Simulation summary

According to MS0, tetragonal Hf5Bi4 (space group I4/m) has a density of states N(E) averaged over approximately EF ± 0.2 eV of 0.977 states/eV per atom.
According to PBEsol+D3(BJ), tetragonal silver aluminum selenide (space group I4/mcm) (remark: doubtful: it includes the strain energy of another functional's geometry) has a heat of formation of -0.38 eV atom⁻¹.
According to r2SCAN-L, rhombohedral Pt4ZnO8 (space group R-3m) (lattice parameters set to Ni4ZnO8 values) has a density of states N(E) averaged over approximately EF ± 0.4 eV of 0.502 states/eV per atom.
At the MGGAC level, SnGeO2 (space group Pc) shows a 50th-percentile optical transition energy of 5.226 eV.
According to HSE, monoclinic ZnN6 (space group C2) ((001)-plane biaxial strain: -3%) (remark: doubtful) has a me* of 1.31 m_0.
According to GGA-PBEsol, perovskite KZnF3 (space group Pm-3m) (+1.2% biaxial strain in the (110) plane) (remark: doubtful) has a hole effective mass (harmonic mean over directions) of 1.133 m_0.
According to r2SCAN-L, tetragonal germanium ditelluride (space group P41212) has a volume per atom of 34.8 Å^3/atom.
According to GGA-PBEsol, orthorhombic ordered Mg0.5Hg0.5Te (space group Pmn21) has a volume per atom of 33.9 Å^3/atom.
At the GGA-PBEsol level, rhombohedral NaSbSe2 (space group R-3m) shows an elastic stiffness c33 of 53.71 GPa, an elastic stiffness c44 of 23.25 GPa, a Poisson's ratio νH in the Hill approximation of 0.255, an isotropic aggregate VP of 3.765 km/s, a polycrystalline transverse sound velocity of 2.158 km/s and a θD from the mean sound velocity of 242.9 K.
At the PBEsol+D3 level, In2GeS5 (space group P1) (remark: doubtful: it includes the strain energy of another functional's geometry) shows a heat of formation of -0.44 eV atom⁻¹.
According to LAK, Nb3Hf3GeSi2 (space group P-62m) (on the lattice of Zr3Hf3GeSi2) has a calculated E_gap of 0.00 eV.
At the GGA-PBEsol level, orthorhombic ordered CdS0.6Te0.4 (space group Imm2) ((010)-plane biaxial strain: +1.5%) shows a mean biaxial stress (tension positive) of 1.176 GPa.